First-principles data

Crystal	Space group	System	Method	Lowest optical-branch frequency at the BZ center (negative for an imaginary mode) [cm-1]
orthorhombic aluminium tantalate	Cmmm	+1.8% shear strain between [100] and [001]	PET-OMAD-S (machine-learned potential)	107.4
monoclinic CdSb2	P2_1/m	-	PET-MAD-S 1.6 (machine-learned potential)	47.37